Simulation summary

1. non-crystalline Ga$_2$O$_3$, O atom (bonded to 4 Ga; to 3 Ga without the defect; 3.80 Å from the defect) at an O vacancy (charge +2; the missing O was bonded to 3 Ga; nearest metals Ga at 1.9 Å, Ga at 2.0 Å, Ga at 2.1 Å, Ga at 2.7 Å and Ga at 2.9 Å): r²SCAN (remark: not checked against measurements; a learned potential made the glass; without the cell's charged background, about 0.2 eV higher per unit of positive charge; with the core hole its sign may differ) initial-state O 1s binding-energy shift (relative to its element's mean in the defect-free film) 0.64 eV, initial-state O 1s binding-energy shift (relative to the same atom without the defect) 0.35 eV
2. ZrO$_2$:Al,F (P21/c monoclinic) with 12.5% cation-site Al and 6.25% anion-site F, 0 GPa, Zr$_{28}$Al$_4$O$_{60}$F$_4$ quasirandom supercell, single configuration: r²SCAN (remark: not checked against measurements; the polar phase is strongly distorted; a more distorted form of the stress-free polar phase is lower) energy relative to the polar Pca21 phase -54.7 meV per formula unit
3. N vacancy in the near-interface region of Si$_3$N$_4$ on polar-face Al$_{0.25}$Ga$_{0.75}$N, 1.2 Å into the amorphous Si3N4 from interface 1, the metal face, (0001), of Al0.25Ga0.75N against Si3N4, at a site bonded to 1 Ga + 2 Si: TASK (remark: one site in one model; the glass itself may hold the carrier; the same calculation in HSE06 missed its lab check) transition level above valence band of Al0.25Ga0.75N (0/-1) 2.73 eV
4. free-standing (111) slab of polar orthorhombic (Pca21) HfO$_2$ with 5 cation layers, polar axis [001], Cl-substituted surfaces, 1 O per 45 Å² on each face exchanged for 2 Cl apiece: one-shot HSE06 on r2SCAN+rVV10 orbitals and geometries (remark: not checked against measurements) energy of the crystal that it was cut from relative to the bulk monoclinic (P21/c) phase 71.9 meV per cation, change in ionisation energy from the bare film (from the bulk band edge, mean of both faces) 0.78 eV